{"compound": "HfO2 in the polar orthorhombic Pca2_1 structure doped with Sn at 3.12% of cation sites and containing uncompensated O vacancies at 1.56% of O sites", "system": "zero stress, single Hf31SnO63 SQS cell, homogeneous polarization switching with polar and spacer layers interchanged", "method": "LDA", "remark": "not checked against measurements; another path to the same state is lower", "ΔE_sw (switching barrier) [meV per formula unit]": 131.1}
{"compound": "polar orthorhombic (Pca21) ZrO2 with Gd on 6.25% of the cation sites and compensating vacancies on 1.56% of the O sites", "system": "(111) film at +1% biaxial strain, one quasi-random Zr30Gd2O63 cell, uniform polarization reversal through the tetragonal structure", "method": "PBEsol", "remark": "not checked against measurements; the tetragonal structure is distorted", "ΔE_sw (switching barrier) [meV per formula unit]": 25.5, "ΔE(reversed − initial), same dopant site occupancy [meV per formula unit]": 11.2, "P_s = ΔP/2 along the c axis [μC cm⁻²]": 46.3}
{"compound": "Hf-doped wurtzite AlN with Hf on 12.5% of cation sites and charge-compensating vacancies on 4.17% of cation sites", "system": "zero pressure, single Al40Hf6N48 SQS realization, uniform (no nucleation or domain walls) switching through the layered hexagonal structure", "method": "LDA", "remark": "not checked against measurements", "ΔE_sw (switching barrier) [meV per formula unit]": 106.1, "ΔE(reversed − initial), same dopant site occupancy [meV per formula unit]": 4.4, "P_s = ΔP/2 along the c axis [μC cm⁻²]": 117.5}
{"compound": "orthorhombic Pca2_1 HfO2 with Al and Ce on 6.25% and 3.12% of the cation sites and compensating V_O on 1.56% of the O sites", "system": "cell relaxed to zero stress, single Hf29Al2CeO63 SQS, all units switched together through Pbcm, oxygen penetrating the cation planes", "method": "r²SCAN", "remark": "not checked against measurements; includes an atom's hop to another site", "ΔE_sw (switching barrier) [meV per formula unit]": 180.2, "ΔE(reversed − initial), same dopant site occupancy [meV per formula unit]": 14.3, "P_s = ΔP/2 along the c axis [μC cm⁻²]": 77.1}
{"compound": "polar orthorhombic (Pca21) ZrO2 with Te on 3.12% of the cation sites", "system": "stress-free, one quasi-random Zr31TeO64 cell, uniform polarization reversal through the tetragonal structure", "method": "LDA", "remark": "not checked against measurements", "ΔE_sw (switching barrier) [meV per formula unit]": 43.7, "ΔE(reversed − initial), same dopant site occupancy [meV per formula unit]": 0.2, "P_s = ΔP/2 along the c axis [μC cm⁻²]": 54.4}
{"compound": "Y/Nb co-substituted Pca2₁ ZrO2 (Y on 6.25% of cation sites, Nb on 6.25% of cation sites)", "system": "cell relaxed to zero stress, single Zr28Y2Nb2O64 SQS, all units switched together through Pbcm, oxygen penetrating the cation planes", "method": "LDA", "remark": "not checked against measurements", "ΔE_sw (switching barrier) [meV per formula unit]": 125.0, "ΔE(reversed − initial), same dopant site occupancy [meV per formula unit]": 0.4, "P_s = ΔP/2 along the c axis [μC cm⁻²]": 66.1}
{"compound": "wurtzite AlN with 16.7% B on the cation sublattice", "system": "biaxially strained (0%) (0001) film, single Al40B8N48 SQS, coherent polarization reversal through the layered hexagonal phase", "method": "r2SCAN+rVV10", "remark": "not checked against measurements", "ΔE_sw (switching barrier) [meV per formula unit]": 364.4, "ΔE(reversed − initial), same dopant site occupancy [meV per formula unit]": 1.4}
{"compound": "polar orthorhombic (Pca21) HfO2 with Sn on 18.8% of the cation sites", "system": "stress-free, one quasi-random Hf26Sn6O64 cell, uniform polarization reversal with oxygen crossing the cation planes, through Pbcm", "method": "r²SCAN", "remark": "not checked against measurements", "ΔE_sw (switching barrier) [meV per formula unit]": 180.5, "ΔE(reversed − initial), same dopant site occupancy [meV per formula unit]": 1.3, "P_s = ΔP/2 along the c axis [μC cm⁻²]": 78.0}
{"compound": "wurtzite GaN co-doped with Ca (25% of cation sites) and Si (25% of cation sites)", "system": "0 GPa, one Ga24Ca12Si12N48 quasirandom supercell, lowest of the unconstrained ferroelectric switching paths found, 48 formula units", "method": "LDA", "remark": "not checked against measurements", "ΔE_sw (switching barrier) [meV per formula unit]": 58.7}
{"compound": "polar orthorhombic (Pca21) Hf0.5Zr0.5O2 with Ga on 12.5% of the cation sites and Nb on 12.5% of the cation sites", "system": "stress-free, one quasi-random Hf12Zr12Ga4Nb4O64 cell, lowest unconstrained path found for polarization reversal in 32 formula units", "method": "r²SCAN", "remark": "not checked against measurements; the saddle is unconfirmed", "ΔE_sw (switching barrier) [meV per formula unit]": 2.8}
{"compound": "polar orthorhombic HfO2 (space group 29) with cation-site Ca at 3.12% and compensating O vacancies on 1.56% of the O sublattice", "system": "-3% biaxially strained (001) film, disorder represented by a single Hf31CaO63 SQS, concerted polarization flip via Pbcm as the oxygens pass between cations from one side of their plane to the other", "method": "r2SCAN+rVV10", "remark": "not checked against measurements", "ΔE_sw (switching barrier) [meV per formula unit]": 128.7, "ΔE(reversed − initial), same dopant site occupancy [meV per formula unit]": -0.1, "P_s = ΔP/2 along the c axis [μC cm⁻²]": 65.1}
{"compound": "HfO2 (Pca2₁) doped with Ti at 6.25% of the cation sublattice", "system": "(111) film with ε_xx = ε_yy = +1% in the film plane, one Hf30Ti2O64 SQS supercell, all polar units switched together via the tetragonal phase", "method": "PBEsol", "remark": "not checked against measurements; the tetragonal structure is distorted", "ΔE_sw (switching barrier) [meV per formula unit]": 71.4, "ΔE(reversed − initial), same dopant site occupancy [meV per formula unit]": 3.6, "P_s = ΔP/2 along the c axis [μC cm⁻²]": 51.5}
{"compound": "wurtzite AlN with 8.33% Sc on the cation sublattice", "system": "biaxially strained (+1%) (0001) film, single Al44Sc4N48 SQS, coherent polarization reversal through the layered hexagonal phase", "method": "HSE06 on r2SCAN+rVV10 geometries", "remark": "not checked against measurements", "ΔE_sw (switching barrier) [meV per formula unit]": 301.8}
{"compound": "wurtzite AlN with 4.17% B on the cation sublattice", "system": "biaxially strained (-2%) (0001) film, single Al46B2N48 SQS, coherent polarization reversal through the layered hexagonal phase", "method": "PBEsol", "remark": "not checked against measurements", "ΔE_sw (switching barrier) [meV per formula unit]": 542.1, "ΔE(reversed − initial), same dopant site occupancy [meV per formula unit]": 0.0}
{"compound": "ZrO2 (Pca2₁)", "system": "(111)-oriented film under +3% epitaxial (biaxial) strain, coherent switching by the shift-across (SA) path through Pbcm", "method": "r²SCAN", "remark": "not checked against measurements", "ΔE_sw (switching barrier) [meV per formula unit]": 177.0, "P_s = ΔP/2 along the c axis [μC cm⁻²]": 77.7}
{"compound": "wurtzite AlN with B on 20.8% of the cation sites", "system": "stress-free, one quasi-random Al38B10N48 cell, lowest unconstrained path found for polarization reversal in 48 formula units", "method": "HSE06 on r2SCAN+rVV10 geometries", "remark": "not checked against measurements", "ΔE_sw (switching barrier) [meV per formula unit]": 84.5}
{"compound": "HfO2 (Pca2₁)", "system": "(111) orientation, +2% biaxial strain, uniform P reversal, +P → tetragonal → -P", "method": "PBEsol", "remark": "not checked against measurements; the tetragonal structure is no minimum here, so the path may pass by others", "ΔE_sw (switching barrier) [meV per formula unit]": 63.7, "P_s = ΔP/2 along the c axis [μC cm⁻²]": 49.2}
{"compound": "polar orthorhombic Hf0.5Zr0.5O2 (space group 29) with cation-site Al at 6.25% and compensating O vacancies on 1.56% of the O sublattice", "system": "(111) film biaxially strained by -2%, one Hf15Zr15Al2O63 SQS, P reversal in 32 f.u., lowest path found, path unconstrained", "method": "r2SCAN+rVV10", "remark": "not checked against measurements; the polar phase is strongly distorted", "ΔE_sw (switching barrier) [meV per formula unit]": 43.2}
{"compound": "polar orthorhombic Hf0.5Zr0.5O2 (space group 29) with cation-site Y at 6.25% and compensating O vacancies on 1.56% of the O sublattice", "system": "(001) film biaxially strained by -2%, one Hf15Zr15Y2O63 SQS, P reversal in 32 f.u., lowest path found, path unconstrained", "method": "LDA", "remark": "not checked against measurements; the path passes a structure below both polar states", "ΔE_sw (switching barrier) [meV per formula unit]": 31.2}
{"compound": "Hf0.5Zr0.5O2 (Pca2₁) doped with Ti at 6.25% of the cation sublattice", "system": "(001) thin film, in-plane biaxial strain +2%, one Hf15Zr15Ti2O64 quasirandom supercell, homogeneous ferroelectric switching along the polar/spacer layer-exchange path", "method": "LDA", "remark": "not checked against measurements", "ΔE_sw (switching barrier) [meV per formula unit]": 14.0, "ΔE(reversed − initial), same dopant site occupancy [meV per formula unit]": -0.2, "P_s = ΔP/2 along the c axis [μC cm⁻²]": 48.5}
{"compound": "polar orthorhombic (Pca21) HfO2 with Al on 6.25% of the cation sites and compensating vacancies on 1.56% of the O sites, with the dopants filling adjacent cation planes in turn, normal to the polar phase's b axis", "system": "homogeneous switching via polar/spacer layer exchange, stress-free Hf30Al2O63 cell", "method": "r²SCAN", "remark": "not checked against measurements; another path to the same state is lower", "ΔE_sw (switching barrier) [meV per formula unit]": 41.6}
{"compound": "wurtzite ZnO co-doped with Li (16.7% of cation sites) and B (16.7% of cation sites)", "system": "zero pressure, single Zn32Li8B8O48 SQS realization, uniform (no nucleation or domain walls) switching through the layered hexagonal structure", "method": "r²SCAN", "remark": "not checked against measurements", "ΔE_sw (switching barrier) [meV per formula unit]": 166.0, "ΔE(reversed − initial), same dopant site occupancy [meV per formula unit]": 15.1, "P_s = ΔP/2 along the c axis [μC cm⁻²]": 89.1}
{"compound": "polar orthorhombic ZrO2 (space group 29) with cation-site Co at 3.12% and compensating O vacancies on 1.56% of the O sublattice", "system": "σ = 0, Zr31CoO63 SQS (one configuration), homogeneous P reversal through P4_2/nmc", "method": "r²SCAN", "remark": "not checked against measurements", "ΔE_sw (switching barrier) [meV per formula unit]": 30.7, "ΔE(reversed − initial), same dopant site occupancy [meV per formula unit]": 8.6, "P_s = ΔP/2 along the c axis [μC cm⁻²]": 47.3}
{"compound": "wurtzite AlN with 33.3% Sc on the cation sublattice", "system": "biaxially strained (+1%) (0001) film, single Al32Sc16N48 SQS, coherent polarization reversal through the layered hexagonal phase", "method": "r2SCAN+rVV10", "remark": "not checked against measurements", "ΔE_sw (switching barrier) [meV per formula unit]": 166.7, "ΔE(reversed − initial), same dopant site occupancy [meV per formula unit]": 1.3}
{"compound": "wurtzite GaN with 8.33% Y on the cation sublattice", "system": "(0001) film biaxially strained by 0%, one Ga44Y4N48 SQS, P reversal in 48 f.u., lowest path found, path unconstrained", "method": "r2SCAN+rVV10", "remark": "not checked against measurements", "ΔE_sw (switching barrier) [meV per formula unit]": 101.9}
{"compound": "wurtzite Al0.75Sc0.25N co-doped with Ca (2.08% of cation sites) and Zr (2.08% of cation sites)", "system": "zero pressure, single Al34Sc12ZrCaN48 SQS realization, uniform (no nucleation or domain walls) switching through the layered hexagonal structure", "method": "r²SCAN", "remark": "not checked against measurements", "ΔE_sw (switching barrier) [meV per formula unit]": 127.1, "ΔE(reversed − initial), same dopant site occupancy [meV per formula unit]": 9.9, "P_s = ΔP/2 along the c axis [μC cm⁻²]": 114.6}
{"compound": "wurtzite AlN with 8.33% B on the cation sublattice, the B atoms occupying only every other basal plane", "system": "no applied stress, Al44B4N48 supercell, polarity inversion in 48 f.u. via the lowest-energy unconstrained route found", "method": "LDA", "remark": "not checked against measurements", "ΔE_sw (switching barrier) [meV per formula unit]": 87.7}
{"compound": "wurtzite AlN with B on 6.25% of the cation sites", "system": "stress-free, one quasi-random Al45B3N48 cell, lowest unconstrained path found for polarization reversal in 48 formula units", "method": "HSE06 on r2SCAN+rVV10 geometries", "remark": "not checked against measurements", "ΔE_sw (switching barrier) [meV per formula unit]": 82.4}
{"compound": "wurtzite Al0.83Sc0.17N with 4.17% Lu on the cation sublattice", "system": "0 GPa, one Al38Sc8Lu2N48 quasirandom supercell, lowest of the unconstrained ferroelectric switching paths found, 48 formula units", "method": "r2SCAN+rVV10", "remark": "not checked against measurements", "ΔE_sw (switching barrier) [meV per formula unit]": 74.4}
{"compound": "Nb-doped polar orthorhombic (Pca2_1) ZrO2 with Nb on 12.5% of the cation sites and compensating vacancies on 3.12% of the cation sites", "system": "0 GPa, one Zr27Nb4O64 quasirandom supercell, lowest of the unconstrained ferroelectric switching paths found, 32 formula units", "method": "LDA", "remark": "not checked against measurements", "ΔE_sw (switching barrier) [meV per formula unit]": 30.6}
{"compound": "polar orthorhombic ZrO2 (space group 29) with cation-site Al at 6.25% and compensating O vacancies on 1.56% of the O sublattice", "system": "-2% biaxially strained (001) film, disorder represented by a single Zr30Al2O63 SQS, concerted polarization flip via Pbcm as the oxygens pass between cations from one side of their plane to the other", "method": "r²SCAN", "remark": "not checked against measurements", "ΔE_sw (switching barrier) [meV per formula unit]": 126.1, "ΔE(reversed − initial), same dopant site occupancy [meV per formula unit]": 20.0, "P_s = ΔP/2 along the c axis [μC cm⁻²]": 67.4}
{"compound": "polar orthorhombic (Pca21) ZrO2 with Sr on 3.12% of the cation sites and compensating vacancies on 1.56% of the O sites", "system": "(001) film at -1% biaxial strain, one quasi-random Zr31SrO63 cell, uniform polarization reversal with oxygen crossing the cation planes, through Pbcm", "method": "HSE06 on r2SCAN+rVV10 geometries", "remark": "not checked against measurements", "ΔE_sw (switching barrier) [meV per formula unit]": 156.3}